DFT results

[HSE06] Al2CaSe3S in Ccc2, orthorhombic (remark: doubtful: it includes the strain energy of another functional's geometry): energy of mixing from CaAl2Se4 and CaAl2S4 in the Cccm structure = 7.263 meV/atom